DFT results

Formula  Symmetry  Functional  Formation energy [eV per atom]
Sr3BiBr3  Pm-3m  r²SCAN  -2.04
HfTiAu  P4/nmm  vdW-DF3-opt2  -0.41